DFT results

Task: estimate the LAK on r²SCAN geometries result for an In atom (neighbours O at 2.13, 2.15, 2.19 and 2.21 Å; nearest metal Zn at 3.01 Å; 1.92 Å from the defect) with the most spin in its sphere at an O vacancy (charge +1; the missing O was bonded to 1 In and 2 Zn; nearest metals Zn at 1.7 Å, In at 1.9 Å, Zn at 2.3 Å, In at 3.3 Å and Zn at 3.3 Å) in amorphous InGaZnO4 generated with a cooling rate of 270 K/ps (remark: not checked against measurements; a learned potential made the glass; it may ionize in a larger cell; the isotropic part lacks core polarization; this form is never the stable one in HSE06).
Answer: isotropic ¹¹⁵In hyperfine coupling 3996 MHz, principal ¹¹⁵In hyperfine value (smallest in size) 3909 MHz, principal ¹¹⁵In hyperfine value (middle in size) 3918 MHz and principal ¹¹⁵In hyperfine value (largest in size) 4163 MHz